Crystal & Space group & Functional & Average nearest-neighbor distance around La (CN = 6) [Å] & Average nearest-neighbor distance around Y (CN = 6) [Å] \\
\hline
Ca4LaYSe6 & C2/m & r²SCAN & 3.033 & 2.935 \\